Simulation summary

formula & system & theory & remark & result \\
\hline
a-HfO$_{2}$ with an OH site density of 6.7 sites/nm² & tris(cyclopentadienyl)lanthanum adsorbed on a full inhibitor layer of (dimethylamino)trimethylsilane (bound by SiMe3(NMe2) + H* → SiC3H9* + C2H7N; 2.5 per nm²), less one molecule per cell,, 1.19 nm² cell & r²SCAN+rVV10 & not checked against measurements; one patch of a glass that a learned potential made & non-dissociative adsorption energy (negative if bound) -1.28 eV \\
clean (111) facet of Cu & reaction Ru(tmm)(CO)3 → Ru(tmm)(CO)2* + CO* (Ru(tmm)(CO)3 = tricarbonyl(trimethylenemethane)ruthenium) at a full inhibitor layer of benzotriazole (bound by benzotriazole → C6H4N3* + ½ H2; 4.7 per nm²), 1.48 nm² cell, gas at 10 Pa & transition-state theory on rev-vdW-DF2//r²SCAN+rVV10 & not checked against measurements; a surface atom is drawn up, over an unknown barrier; from a constrained structure, not a true saddle; the final products' energy is unknown; with estimated vibrations & log₁₀ of the net reaction rate per surface site (s⁻¹) at 150 °C, side reactions ignored -32.5; log₁₀ of the net reaction rate per surface site (s⁻¹) at 250 °C, side reactions ignored -26.5; log₁₀ of the net reaction rate per surface site (s⁻¹) at 350 °C, side reactions ignored -22.4 \\
Si(100)-(2×1), with one H on each dimer atom, carrying the product of Si-H* + Ru(dmpd)2 → Si-Ru(dmpd)* + Hdmpd (with further changes of bonds) & reaction RuH(dmpd)* + H2 → RuH2* + Hdmpd, 1.18 nm² cell & rev-vdW-DF2//r²SCAN+rVV10 & not checked against measurements; other bonds change too; the precursor's own reaction is doubtful & E(adsorbed products) − E(separated reactants) 0.05 eV; E(separated products) − E(separated reactants) 1.76 eV; by-product desorption energy 1.71 eV \\
methylated a-SiO$_{2}$ (SiOCH model) with 2.8 Si-CH$_{3}$ and 1.4 OH per nm² & reaction O-H* + Cu(hfac)2 → O-Cu(hfac)* + Hhfac (Cu(hfac)2 = bis(hexafluoroacetylacetonato)copper) at a full inhibitor layer of (dimethylamino)trimethylsilane (bound by SiMe3(NMe2) + H* → SiC3H9* + C2H7N; 0.7 per nm²), 1.45 nm² cell & rev-vdW-DF2//r²SCAN+rVV10 & not checked against measurements; one patch of a glass that a learned potential made; the slab may have a lower form & E(separated products) − E(separated reactants) 1.12 eV \\
amorphous MoO$_{3}$ with 4.1 × 10¹⁴ OH/cm² (model of Mo native oxide) & reaction Ru(tmm)(CO)3 → Ru(tmm)(CO)2* + CO (Ru(tmm)(CO)3 = tricarbonyl(trimethylenemethane)ruthenium) at a full inhibitor layer of acetic acid (bound by AcOH + OH* → C2H3O2* + H2O; 4.1 per nm²), less one molecule per cell,, 1.46 nm² cell, gas at 10 Pa & transition-state theory on rev-vdW-DF2//r²SCAN+rVV10 & not checked against measurements; a structure isn't fully relaxed; from a constrained structure, not a true saddle; one patch of a glass that a learned potential made; the reference layer relaxed to a lower form; the separated products may be too high; with estimated vibrations & log₁₀ of the net reaction rate per surface site (s⁻¹) at 150 °C, side reactions ignored -15.5; log₁₀ of the net reaction rate per surface site (s⁻¹) at 250 °C, side reactions ignored -12.5; log₁₀ of the net reaction rate per surface site (s⁻¹) at 350 °C, side reactions ignored -10.4 \\
bare TiN(100) & RuO4 adsorbed on a full inhibitor layer of 1-octanethiol (bound by OctSH → C8H17S* + ½ H2; 5.6 per nm²), less one molecule per cell,, 1.78 nm² cell & transition-state theory on optB88-vdW//r²SCAN+rVV10 & not checked against measurements; the reference layer relaxed to a lower form; with estimated vibrations & Arrhenius activation energy of molecular desorption at 250 °C 5.18 eV; log10 k$_{des}$ (k$_{des}$ in s⁻¹) for desorption of the intact molecule at 150 °C -44.0; log10 k$_{des}$ (k$_{des}$ in s⁻¹) for desorption of the intact molecule at 250 °C -32.2; log10 k$_{des}$ (k$_{des}$ in s⁻¹) for desorption of the intact molecule at 350 °C -24.2 \\
amorphous Ta$_{2}$O$_{5}$ with an OH density of 4.7 nm⁻² and an adsorbed O-Ru(cymene)(chd·H)* left by O-H* + Ru(cymene)(chd) & reaction Ru(cymene)(chd·H)* + H2 → RuH(cymene)(chd·H)* + H* (with that H on an atom that held the fragment), 1.27 nm² cell & r²SCAN+rVV10 & a product has no bond to the surface, and might desorb; one patch of a glass that a learned potential made; other bonds change too; the slab has a lower form & bond distance of the new H-O bond in the final state 0.98 Å; bond distance of the new Ru-H bond in the final state 1.61 Å \\
wurtzite-type CoO(0001) surface with a bridging OH coverage of 5.7 nm⁻² (model of the native oxide of Co) & reaction O-H* + Ru(tmm)(CO)3 → O-Ru(CO)3(tmm·H)* (Ru(tmm)(CO)3 = tricarbonyl(trimethylenemethane)ruthenium) at a full inhibitor layer of (dimethylamino)trimethylsilane (bound by SiMe3(NMe2) + H* → SiC3H9* + C2H7N; 2.8 per nm²), less one molecule per cell,, 1.40 nm² cell & r²SCAN+rVV10 & - & Bader net atomic charge of the reacting O at the saddle point -1.19 e; Bader net atomic charge of the reacting H at the saddle point 0.42 e; Bader net atomic charge of the reacting Ru at the saddle point 1.06 e; Bader net atomic charge of the reacting C at the saddle point -0.19 e \\
clean (0001) facet of Co & reaction [C4H9O3P]H* + Ru(EtCp)2 → [C4H9O3P]Ru(EtCp)* + EtCpH (Ru(EtCp)2 = bis(ethylcyclopentadienyl)ruthenium) at a full inhibitor layer of butylphosphonic acid (bound by BuPO3H2 → PC4H10O3* + ½ H2; 5.4 per nm²), 1.47 nm² cell & rev-vdW-DF2//r²SCAN+rVV10 & not checked against measurements; from a constrained structure, not a true saddle & ΔE$_{TS}$ (vs. separated reactants) 7.67 eV; activation barrier relative to the adsorbed state 8.11 eV \\
amorphous WO3 with 4.1 OH per nm² (a model of tungsten's native oxide) & reaction C2H5O* + H2 → EtOH + H* at a full inhibitor layer of ethanol (bound by EtOH + OH* → C2H5O* + H2O; 3.4 per nm²), 1.46 nm² cell, gas at 10 Pa & transition-state theory on ωB97M-V//r²SCAN+rVV10 & r2SCAN+rVV10 missed its lab check on layers' densities and losses; one patch of a glass that a learned potential made; the loss may only thin the layer & log₁₀ of the net reaction rate per surface site (s⁻¹) at 150 °C, side reactions ignored -22.4; log₁₀ of the net reaction rate per surface site (s⁻¹) at 250 °C, side reactions ignored -17.6; log₁₀ of the net reaction rate per surface site (s⁻¹) at 350 °C, side reactions ignored -14.4; log₁₀ of the net reaction rate per surface site (s⁻¹) at 450 °C, side reactions ignored -12.1 \\
native-oxide model for ruthenium consisting of a disordered RuO$_{2}$ layer on Ru(0001) with 3.8 OH per square nanometre & reaction [C4H9O3P]H* + Ru(EtCp)2 → [C4H9O3P]Ru(EtCp)* + EtCpH (Ru(EtCp)2 = bis(ethylcyclopentadienyl)ruthenium) at a full inhibitor layer of butylphosphonic acid (bound by BuPO3H2 + OH* → PC4H10O3* + H2O; 3.8 per nm²), less one molecule per cell,, 1.57 nm² cell & r²SCAN+rVV10 & not checked against measurements; from a constrained structure, not a true saddle; one patch of a glass that a learned potential made; the reference layer relaxed to a lower form & activation barrier relative to the adsorbed state 2.30 eV \\
W(110), with half a layer of O in threefold hollows (2×1) & reaction Hf(NMe2)4 → C8H23HfN4* + H* (by C-H scission, on the surface's metal atoms; Hf(NMe2)4 = tetrakis(dimethylamido)hafnium) at a full inhibitor layer of butanethiol (bound by BuSH → C4H9S* + ½ H2; 5.3 per nm²), less one molecule per cell,, 1.70 nm² cell, gas at 10 Pa & transition-state theory on r²SCAN+rVV10 & not checked against measurements; the reference layer relaxed to a lower form; with estimated vibrations & activation energy for reaction out of the adsorbed state from the Arrhenius equation at 250 °C 1.94 eV; log10 A (s⁻¹), reaction from the adsorbed state, 250 °C 8.1; base-10 logarithm of the unimolecular rate constant from the adsorbed state in s⁻¹ at 250 °C -10.5; log10 of the reactive sticking probability at 250 °C -24.4 \\
amorphous Al2O3 with 7.2 OH per nm² & reaction O-H* + MoCl5 → O-MoCl4* + HCl at a full inhibitor layer of trimethoxy(phenyl)silane (bound by SiPh(OMe)3 + H* → SiC8H11O2* + CH4O; 1.8 per nm²), less one molecule per cell,, 1.11 nm² cell, gas at 10 Pa & transition-state theory on HSE06-D3(BJ)//r²SCAN+rVV10 & not checked against measurements; one patch of a glass that a learned potential made; the slab has a lower form; with estimated vibrations & log₁₀ of the net reaction rate per surface site (s⁻¹) at 250 °C, side reactions ignored 4.1; log₁₀ of the net reaction rate per surface site (s⁻¹) at 400 °C, side reactions ignored 4.1; log₁₀ of the net reaction rate per surface site (s⁻¹) at 550 °C, side reactions ignored 4.0 \\
clean (111) facet of Rh & reaction [C6H5N]H* + Ru(EtCp)2 → [C6H5N]Ru(EtCp)* + EtCpH (Ru(EtCp)2 = bis(ethylcyclopentadienyl)ruthenium) at a full inhibitor layer of aniline (bound by aniline → C6H6N* + ½ H2; 3.0 per nm²), less one molecule per cell,, 0.99 nm² cell, gas at 10 Pa & transition-state theory on r²SCAN+rVV10 & not checked against measurements; an unconfirmed saddle; r2SCAN+rVV10's magnetism here may be an artefact; the separated products may be too high; with estimated vibrations & log₁₀ of the net reaction rate per surface site (s⁻¹) at 150 °C, side reactions ignored -17.7; log₁₀ of the net reaction rate per surface site (s⁻¹) at 250 °C, side reactions ignored -14.6; log₁₀ of the net reaction rate per surface site (s⁻¹) at 350 °C, side reactions ignored -12.4 \\
bare TiN(100) vs. a-SiO$_{2}$, σ(OH) = 4.1 nm⁻² & initial uptake of (cyclopentadienyl)tris(dimethylamido)zirconium with no inhibitor, precursor at 10 Pa & transition-state theory on rev-vdW-DF2//r²SCAN+rVV10 (no better than guessing on published processes) & this method missed its lab check on sticking probabilities; first steps on ideal surfaces, not a film's selectivity; one patch of a glass that a learned potential made; the slab has a lower form; this approach missed its lab check on selectivity; uptake on SiO2 may be too high; uptake on TiN(100) may be too high & orders of magnitude in uptake-rate ratio, TiN(100) over SiO$_{2}$, at 150 °C 0.0; orders of magnitude in uptake-rate ratio, TiN(100) over SiO$_{2}$, at 250 °C -1.2 \\
4H-SiC(0001), with one H on each top Si atom & (cyclopentadienyl)tris(dimethylamido)hafnium adsorbed, 0.98 nm² cell, gas at 10 Pa & transition-state theory on optB88-vdW//r²SCAN+rVV10 & not checked against measurements; on the hexagonally stacked one of this polytype's two terraces & log₁₀ of the equilibrium fractional surface coverage of the undissociated molecule at 250 °C, reactions excluded -7.6 \\